HSE gives PbSnTe2 (P4/nmm) (4 + 4 superlattice) a computed bandgap energy of 0.64 eV.

revTPSS gives ZnAg4Sr2Ge3 (P-4m2) a density of states within about 0.4 eV of the Fermi energy of 0.445 states/eV per atom.

rVV10 gives a nanosheet of Ni3GeTe2 (two layers, parallel, Te over Te) a work function Φ of 4.43 eV.

GGA-PBEsol gives MnRb2Br2Cl2 (I4/mmm) (1 + 1 superlattice) (remark: not the ground state) a VRH-averaged elastic modulus E of 23.98 GPa, a single-crystal elastic constant C11 of 41.22 GPa, a single-crystal elastic constant C12 of 14.01 GPa, a single-crystal elastic constant C13 of 11.33 GPa, a single-crystal elastic constant C33 of 35.75 GPa and a single-crystal elastic constant C44 of 4.95 GPa.